DFT results

With r²SCAN+rVV10, we obtain for R3m ZrCl2(0001) on P-62m SrP(10-10) a work of separation per unit area of 0.40 J m-2, a shortest interfacial contact distance of 3.04 angstrom and an interfacial dipole of 0.98 eV.

Calculations on the Hf5Te4(110)/TiO2(100) [P4_2/mnm] interface with r²SCAN+rVV10 (remark: this method failed a lab check: work of separation) yield a work of separation per unit area of 1.23 J m-2.

Calculations on the t-ZrO2(100)/Nd2O2S(0001) interface with r²SCAN+rVV10 yield a work of separation per unit area of 1.91 J m-2, a shortest interfacial contact distance of 2.15 angstrom and an interfacial dipole of 0.09 eV.

With r²SCAN+rVV10, we obtain for WB(112) covered by Cu(001) an interface separation energy of 3.64 J m-2, a work of adhesion (capped at twice the metal surface energy) of 3.64 J m-2, an equilibrium contact angle of 37 ° and an interfacial distance of 1.61 angstrom.